PBEsol gives the (10-10) hexagonal SnPtU surface (P-62m, hexagonal) (film thickness 12.6 Å) (remark: doubtful: the result may have an error that comes from the set-up or the analysis) a largest spin moment on one atom of 2.375 μB.